Simulation summary

We ran HSE06 hybrid DFT on a NH2-treated Ga dangling bond (N3 back-bonded) near the SiO2/GaN interface on the polar faces (interface 1 (SiO2 on Ga-polar GaN(0001)), 0.7 Å into the GaN) (remark: one site in one model; shallow levels aren't counted; a lower structure may be missing; the passivant also bonds to other atoms; its depth differs with its charge) and found that its stable charge with the Fermi level at the VBM of GaN is 2 e and its stable charge with the Fermi level at the CBM of GaN is 0.00 e. When tetragonal (P42/nmc) HfO2 with Li on 6.25% of the cation sites and compensating vacancies on 4.69% of the O sites (stress-free, one quasi-random Hf30Li2O61 cell) is calculated with r²SCAN+rVV10 (remark: the tetragonal cell is distorted, and is tetragonal only on average), the effective coordination number of Li is 4.3, the mean bond length of Li is 2.043 Å, the effective coordination number of Hf is 6.7, the mean bond length of Hf is 2.131 Å, the effective coordination number of O is 3.5 and the mean bond length of O is 2.130 Å. We ran r²SCAN on HSE06 geometries on a pair made of O-site N and Mg-site B in MgO (magnesium monoxide) (Fm-3m, cubic) (charge -1, spin 1/2, about Cs symmetry, nucleus: O with 1 B at 1.50 Å and 5 Mg at 2.10 to 2.35 Å, 1.5 Å from the atom with the most spin) (remark: this charge is never the stable one; in a test radical the isotropic part was over 25% off the all-electron value) and found that its isotropic ¹⁷O hyperfine coupling a is -101 MHz and its axial ¹⁷O hyperfine coupling b (A∥ = a + 2b) is -7.73 MHz. We ran RPBE//rev-vdW-DF2 on CH3C(C)NCCHN* ⟶ CH3C(C)NC* + HCN* on Al/Co-terminated CoAl(110) with an AlCl areal density of 3.3 per nm² (A = 0.91 nm²) (remark: not checked against measurements) and found that its reaction energy (each species adsorbed separately) is -0.85 eV. When a surface S atom (bonded to 2 H; donating 2 H bonds to S; 1.9 Å above the adsorbate-free surface's top heavy atom) beside reacted EtSH (bonded to the surface, from which H2S came loose) on sphalerite-type ZnS(110) with one H2S for each top-layer Zn, one third of them dissociated into SH and H (adsorbed at a surface density of 0.82 × 10¹⁴ per cm²) is calculated with PBEsol ΔSCF on r²SCAN+rVV10 geometries (remark: its lab check passed, but had no case like this; the surface is metastable, as it has a lower form; other products may be lower), the core-level S 2p3/2 binding energy (from the vacuum level of the adsorbate-free surface, calibrated to one measured line) is 168.05 eV and the core-level S 2p3/2 binding-energy shift (relative to the substrate's own line) is 1.57 eV. We ran LAK on r²SCAN geometries on Sb-doped InGaZnO4 (R3m, 11.1% of Zn sites substituted, 1.4×10²¹ cm⁻³) (crystal with separate Ga and Zn layers, neutral dopants in a periodic supercell, undoped r2SCAN lattice parameters, C_s site symmetry, without SOC) (remark: not checked against measurements; another form is close in energy, and other methods may prefer it) and found that its shift of the valence band edge on doping (aligned at the host's cores) is -0.160 eV, its spectral weight kept by the valence band edge is 78 %, its share of the valence band edge on Sb is 0.3 %, its shift of the conduction band edge on doping (aligned at the host's cores) is 0.551 eV, its spectral weight kept by the conduction band edge is 57 % and its share of the conduction band edge on Sb is 14 %. When V at the coincidence interface of Rh(111) with Al-terminated α-Al2O3(0001) (one solute atom per 0.75 nm², matched at 3:1 surface cells, rotated by 30°, Al2O3 strained by -2.2% and -2.2%) is calculated with GGA-PBEsol (remark: the same calculation in r2SCAN missed its lab check; an idealized interface, with no sites tried inside the Al2O3; the cell's two interfaces act on each other across the thin layer), the Rice-Wang change in the work of separation per solute atom (negative if embrittling) (solute on the Rh fracture surface) is -0.02 eV. We ran r2SCAN meta-GGA on an O atom (bonded to 4 In; 3.68 Å from the defect) at interstitial H (charge -1; as a hydroxyl; nearest metals In at 2.4 Å, Zn at 2.5 Å, In at 2.7 Å, In at 2.9 Å and In at 2.9 Å) in amorphous In-Zn oxide (In:Zn = 5:1) (remark: not checked against measurements; a learned potential made the glass; it may ionize in a larger cell; metals trap two of the electrons, and in HSE06 such forms are almost never as stable as charge +1; without the cell's charged background, about 0.2 eV higher per unit of positive charge; with the core hole its sign may differ) and found that its initial-state O 1s binding-energy shift (relative to its element's mean in the defect-free film) is 0.33 eV and its initial-state O 1s binding-energy shift (relative to the same atom without the defect) is -0.20 eV. When the reaction tmeda* → CH3N(CH2)CH2CH2N(CH3)CH3* + H* on Al-terminated Ni2Al3(10-11) (tmeda: tetramethylethylenediamine) is calculated with optB88-vdW//rev-vdW-DF2 (remark: the same calculation in rev-vdW-DF2 missed its lab check), the activation barrier from the adsorbed reactant is 1.31 eV and the energy of the transition state relative to the gas-phase reactant is -0.40 eV. When a pair made of an O vacancy and Hf-site Zr in HfO2 (hafnium(IV) oxide) (Pca2_1, orthorhombic) (charge +1, spin 1/2, on the O site with 3 Hf at a mean 2.10 Å, about C1 symmetry, nucleus: Zr with 6 O at 2.11 to 2.21 Å, part of the defect and with the most spin) is calculated with PBEsol on HSE06 geometries (remark: the isotropic part is numerically unsure by about 3 MHz; the electron may be partly the host's own; the isotropic part lacks core polarization), the isotropic ⁹¹Zr hyperfine coupling a is -122 MHz. We ran r2SCAN meta-GGA on interstitial O near the interface of amorphous ZrO2 on amorphous Al2O3 (5.1 Å into the amorphous Al2O3 from interface 2, bonded to 2 O at charge +2, bonded to 3 Al at charge -2) (remark: one site in one model; shallow levels aren't counted; the defect moves or rebonds away from this site; its depth differs with its charge) and found that its stable charge with the Fermi level at the VBM of amorphous ZrO2 is 2 e and its stable charge with the Fermi level at the CBM of amorphous ZrO2 is -2 e. We ran HSE06 on r²SCAN geometries on a Ga atom (neighbours O at 1.86, 1.89, 1.97 and 2.16 Å; H at 1.65 Å; nearest metal In at 2.90 Å; 1.65 Å from the defect) at an O vacancy holding two H (charge 0; as two H on metals; the missing O was bonded to 2 In and 2 Ga; nearest metals Ga at 2.2 Å, Ga at 2.2 Å, In at 2.3 Å, In at 2.8 Å and In at 3.4 Å) in amorphous In-Ga mixed oxide with a molar In-to-Ga ratio of 1:1 (remark: such values missed their lab check; a learned potential made the glass) and found that its quadrupole coupling C_Q of ⁷¹Ga is -23.6 MHz and its field-gradient asymmetry η is 0.73. We ran HSE06 on r²SCAN geometries on an O atom (bonded to 4 In; 3.49 Å from the defect) at an O vacancy holding one H (charge +1; as H on metal; the missing O was bonded to 3 In and 1 Ga; nearest metals In at 2.1 Å, In at 2.1 Å, Ga at 2.4 Å, In at 2.6 Å and In at 3.6 Å) in amorphous In-Ga mixed oxide with a molar In-to-Ga ratio of 3:1 (remark: such values missed their lab check; a learned potential made the glass) and found that its quadrupole coupling C_Q of ¹⁷O is 1.31 MHz. We ran RPBE//r²SCAN+rVV10 on the reaction YI2* + F* + SiI4(g) → YI3* + SiFI3(g) at a top Y atom (originally bonded to 8 F) on YF3(010) (cell area 1.66 nm²) (remark: not checked against measurements) and found that its reaction energy of the ligand's uptake is 0.15 eV. When the aqueous oxidation of the In-Sb bond of InCl2(H2O)-SbH2 (a cluster model of InSb) by H2O2 (3 further explicit waters, etchant at 1 mol/L, multistep oxidation) is calculated with r²SCAN-D4/SMD//B3LYP-D4 (remark: this method missed its lab check; the change with temperature is unreliable; the metal has fewer neighbors than in many solids, so may react far more easily than its film; the metal may hold too few waters; ωB97M-V's barriers on metals are below measured ones), the log10 of the Eyring rate per bond in s⁻¹ (80 °C, 1 mol/L of etchant) is 0.6. When In on Sn's site next to N on O's site in rutile SnO2 (P42/mnm) (charge +3, spin 1/2, about C1 symmetry, nucleus: O with 1 N at 1.34 Å and 2 Sn at 2.16 to 2.35 Å, 1.34 Å from the atom with the most spin) is calculated with HSE06 hybrid DFT, the isotropic ¹⁷O hyperfine coupling a is -25.1 MHz, the axial ¹⁷O hyperfine coupling b (A∥ = a + 2b) is -36.8 MHz, the quadrupole coupling eQVzz/h of ¹⁷O is -11.3 MHz, the field-gradient asymmetry η is 0.30, the net spin on the atom (in its Voronoi cell) is 0.203 electrons and the net s spin on the atom (in its PAW sphere) is 0.004 electrons. When a Zn atom (bonded to 4 O; 3.00 Å from the defect) at interstitial H (charge -1; as H on metal; nearest metals Zn at 1.6 Å, Zn at 1.7 Å, In at 3.0 Å, Zn at 3.0 Å and In at 3.1 Å) in amorphous In-Zn mixed oxide with a molar In-to-Zn ratio of 1:3 is calculated with r2SCAN meta-GGA (remark: not checked against measurements; a learned potential made the glass; the structure isn't a minimum in HSE06; usually not the lowest form at this charge; without the cell's charged background, about 0.2 eV higher per unit of positive charge; with the core hole its sign may differ), the initial-state Zn 1s binding-energy shift (relative to its element's mean in the defect-free film) is -0.22 eV and the initial-state Zn 1s binding-energy shift (relative to the same atom without the defect) is -0.06 eV. We ran HSE06 on r²SCAN geometries on an O atom (bonded to 2 Ga and 1 Zn at 1.83 to 1.99 Å) in amorphous Ga-Zn mixed oxide with a molar Ga-to-Zn ratio of 2:1 (melt-quench model no. 6, without defects) (remark: such values missed their lab check; a learned potential made the glass) and found that its quadrupole coupling C_Q of ¹⁷O is 6.11 MHz. When Mn on Hf's site in HfSiO4 (I41/amd) (charge -1, spin 2, about C2v symmetry, nucleus: Mn with 6 O at 1.97 to 2.22 Å, part of the defect and with the most spin) is calculated with HSE06 hybrid DFT (remark: not checked against measurements), the quadrupole coupling eQVzz/h of ⁵⁵Mn is 57.5 MHz and the field-gradient asymmetry η is 0.37. We ran PBE0-D3(BJ)/SMD//B3LYP-D4 on the aqueous-phase H2O2 oxidation of the Si-Si bond in a SiF3-Si(SiH3)(GeH3)2 cluster representing SiGe (3 additional explicit water molecules, 1 M etchant, stepwise oxidation) (remark: this method missed its lab check; the change with temperature is unreliable) and found that its log10 of the Eyring rate per bond in s⁻¹ (80 °C, 1 mol/L of etchant) is 4.2. We ran PBEsol on r²SCAN geometries on one impact of a neutral 50 eV Ar atom on bare (110) face of Mo (normal incidence, impact parameter 0.87 Å to a topmost Mo and 0.84 Å to a second Mo 2.1 Å below the top, T = 0 K) (remark: not checked against measurements; one trajectory, not a mean) and found that its lasting energy change (of the relaxed slab and whatever left it, at rest, over the untouched slab and the free projectile) is 3.05 eV. We ran PW6B95-D3(BJ)//ωB97X-D3(BJ) on the gas-phase oxidative addition of HI to Pt(CH3)2(CO)2 to form PtH(CH3)2I(CO)2 (remark: the same calculation in ωB97M-V missed its lab check on activation energies) and found that its activation enthalpy at 298 K (from separated reactants, singlet path) is 74.8 kJ/mol. When the removal of one surface atom as GeO(g) on 1.6 O per nm² adsorbed on fully Cl-capped Ge(111) (one Cl on every topmost Ge) (cell area 1.25 nm²) is calculated with r²SCAN+rVV10 (remark: not checked against measurements; a rebuilt layer, which a real surface needn't reach; an upper bound), the removal energy (at the easiest site found, with any ligands taken from the surface) is 3.27 eV. We ran CCSD(T)//ωB97X-D3(BJ) on the homogeneous gas-phase protolytic reaction between InH(CH3)2 and H2 producing InH2(CH3) and CH4 and found that its reaction enthalpy at 298 K is -32.0 kJ/mol. When wurtzite AlN co-doped with Ca (8.33% of cation sites) and Ti (8.33% of cation sites) ((0001)-oriented film at 0% biaxial strain, single Al40Ca4Ti4N48 special quasirandom structure, lowest unconstrained polarization-switching path found for 48 formula units) is calculated with r2SCAN meta-GGA (remark: not checked against measurements), the switching barrier is 78.7 meV per formula unit. When In-site Gd in ordered In0.25Al0.75P (P-43m, cubic) (ordered alloy) is calculated with r²SCAN with HSE06 band edges, the only stable charge is 0.00 e. When BAs (space group F-43m) doped with S to 1.1×10²¹ cm⁻³ (3.12% substitution of As) (periodic dopants in charge state q = 0, undoped lattice parameters from r2SCAN, w/o SOC) is calculated with LAK on r²SCAN geometries (remark: not checked against measurements), the band velocity relative to the undoped band's (corrected for the array's band folding, at the Fermi surface) is 0.92, the spectral weight kept by the unfolded band (at the Fermi surface) is 84 %, the share of the band on S (at the Fermi surface) is 8.6 % and the share of the band on the replaced atom before doping (at the Fermi surface) is 1.8 %. When an O atom (bonded to 2 In and 1 Zn; 3.39 Å from the defect) at interstitial H (charge -1; as a hydroxyl; nearest metals Zn at 2.3 Å, Zn at 2.6 Å, In at 2.7 Å, In at 2.9 Å and In at 2.9 Å) in amorphous In-Ga-Zn oxide (In:Ga:Zn = 5:1:6) is calculated with r2SCAN meta-GGA (remark: such values missed their lab check; a learned potential made the glass; it may ionize in a larger cell; metals trap two of the electrons, and in HSE06 such forms are almost never as stable as charge +1; includes a lasting rearrangement of the glass), the quadrupole coupling C_Q of ¹⁷O is 5.64 MHz and the field-gradient asymmetry η is 0.37. When the reactant-side complex (gas-phase protolysis, Mo(NH2)2Cl3 + NH3 → Mo(NH2)3Cl2 + HCl) (in the doublet electronic state) is calculated with ωB97X-D3(BJ), the Mo-Cl distance (bond that the reaction breaks) is 2.34 Å, the Mo-Cl Mayer bond order (bond that the reaction breaks) is 0.98, the H-N distance (bond that the reaction breaks) is 1.02 Å, the H-N Mayer bond order (bond that the reaction breaks) is 0.96, the Mo-N distance (bond that the reaction forms) is 2.28 Å and the Mo-N Mayer bond order (bond that the reaction forms) is 0.47. We ran HSE06 on r²SCAN geometries on an O atom (bonded to 2 Ga and 1 Zn; 2.90 Å from the defect) at an O vacancy holding one H (charge +1; as H on metal; the missing O was bonded to 3 Ga; nearest metals Ga at 1.9 Å, Ga at 2.4 Å, Ga at 2.8 Å, Zn at 2.9 Å and Zn at 3.4 Å) in amorphous Ga-Zn mixed oxide with a molar Ga-to-Zn ratio of 1:1 (remark: such values missed their lab check; a learned potential made the glass) and found that its quadrupole coupling C_Q of ¹⁷O is 4.95 MHz. We ran r2SCAN meta-GGA on a pair made of a Zn vacancy and O-site N in InGaZnO4 (indium gallium zinc oxide) (P2/m, monoclinic) (ordered cation arrangement, O site bonded to 2 Ga and 2 Zn at 1.99 Å on average, net magnetization 2 μB (q = +1), 1 μB (q = 0)) (remark: one charge is never the lowest (negative U); such barriers missed their lab check, and real ones can be far lower) and found that its classical capture barrier from the configuration-coordinate curves (electron capture at charge +1) is 0.15 eV. We ran transition-state theory on RPBE//r²SCAN+rVV10 on the reaction N2H4(g) + C2H5* → N2H3* + C2H6(g) (exchange with a surface group; the molecule's H atom bonds to the surface group's C atom, and the rest of the molecule stays on the surface) at a surface Ga atom on H-terminated GaN(0001) apart from the reaction site (H adatoms at 0.75 per surface atom, one of them on an adjacent Ga, 1.05 nm² cell) (remark: not checked against measurements; the barrier may be largely the molecule's release from another site) and found that its log10 of the rate of crossing the barrier in s⁻¹ (from the gas at 1 Torr, per free site, 700 °C) is -0.4, its log10 of the rate of crossing the barrier in s⁻¹ (from the gas at 1 Torr, per free site, 900 °C) is 0.0, its log10 of the rate of crossing the barrier in s⁻¹ (from the gas at 1 Torr, per free site, 1100 °C) is 0.3, its log10 of the rate constant of crossing the barrier in s⁻¹ (from the adsorbed state, 700 °C) is 6.4, its log10 of the rate constant of crossing the barrier in s⁻¹ (from the adsorbed state, 900 °C) is 7.5 and its log10 of the rate constant of crossing the barrier in s⁻¹ (from the adsorbed state, 1100 °C) is 8.3.